Calculated properties

## cristobalite-type GeO2 in P41212
DD-r2SCANH results
calculated widest band gap in the vicinity of the Fermi level: 7.516 eV
calculated energy gap between occupied and unoccupied states: 7.516 eV
experiment: GeO2 (rutile, P42/mnm): optical gap 5.35 eV (direct-allowed transition)

## tetragonal Ag3IrY4 (110) surface in P4/mmm, 9.9 Å thick
HSE06 results
mean density of states in a window of roughly ±0.2 eV centred on EF: 0.608 states/eV per atom

## cubic CrIr7 in Fm-3m, substitutional platinum on the iridium site (next to 12 Ir), 1 of 28 replaced
PBEsol results
a-axis length: 7.619 angstrom
avg. dopant–NN distance (12 neighbors): 2.713 angstrom
change in average atomic volume: 0.209 %

## monoclinic CsTe2Ti in C2/c
PBE0 results
mean atomic volume: 43.2 Å^3/atom